First-principles data

formula; case; theory; result
the gas-phase oxygen transfer MoCp(CO)(NO) + N2O → MoOCp(CO)(NO) + N2; -; ωB97X-D3(BJ) (ωB97X-V for some structures); "activation entropy at 298 K and 1 bar (from separated reactants, singlet path) -162.0 J/(mol K); zero-point contribution to the activation enthalpy (from separated reactants, singlet path) -1.5 kJ/mol"
gas-phase protolysis Ti(N(CH3)2)4 + (CH3)2NNH2 → Ti(CH3N(CH3)NH)(N(CH3)2)3 + HN(CH3)2; -; ωB97X-D3(BJ); "activation entropy at 298 K and 1 bar (from separated reactants, singlet path) -226.3 J/(mol K); zero-point contribution to the activation enthalpy (from separated reactants, singlet path) 0.8 kJ/mol"
gas-phase ligand-exchange reaction SiH₂I₂ + AlI₃ → SiHI₃ + AlHI₂; -; ωB97X-D3(BJ); "activation entropy at 298 K and 1 bar (from separated reactants, singlet path) -191.1 J/(mol K); zero-point contribution to the activation enthalpy (from separated reactants, singlet path) 1.5 kJ/mol"
the gas-phase protolysis MoO2(acac)2 + H2O2 → MoO2(acac)(OOH) + Hacac; Hacac: acetylacetone (enol), acac: acetylacetonate; ωB97X-D3(BJ); "activation entropy at 298 K and 1 bar (from separated reactants, singlet path) -170.5 J/(mol K); zero-point contribution to the activation enthalpy (from separated reactants, singlet path) -4.2 kJ/mol"
gas-phase reaction WOF₄ + PH₃ → WO(PH₂)F₃ + HF; -; ωB97X-D3(BJ); "activation entropy at 298 K and 1 bar (from separated reactants, singlet path) -149.4 J/(mol K); zero-point contribution to the activation enthalpy (from separated reactants, singlet path) 0.0 kJ/mol"
gas-phase reaction MoCp2 + Si(OOH)(OSiH3)3 → MoH(OOSi(OSiH3)3)Cp2; "second reactant: a molecular model of a hydroperoxide; surface modeled: silica"; ωB97X-D3(BJ); "activation entropy at 298 K and 1 bar (from separated reactants, triplet path) -216.2 J/(mol K); zero-point contribution to the activation enthalpy (from separated reactants, triplet path) -3.8 kJ/mol"
gas-phase abstraction from SiCl(CH₃)₃ by CH₃ to form SiCl(CH₂)(CH₃)₂ and CH₄; -; ωB97X-D3(BJ); "activation entropy at 298 K and 1 bar (from separated reactants, doublet path) -123.1 J/(mol K); zero-point contribution to the activation enthalpy (from separated reactants, doublet path) -2.3 kJ/mol"
bimolecular gas-phase abstraction step O + Ga(C₂H₅)₃ → Ga(CH₃CH)(C₂H₅)₂ + OH; -; ωB97X-D3(BJ); "activation entropy at 298 K and 1 bar (from separated reactants, triplet path) -109.6 J/(mol K); zero-point contribution to the activation enthalpy (from separated reactants, triplet path) -14.5 kJ/mol"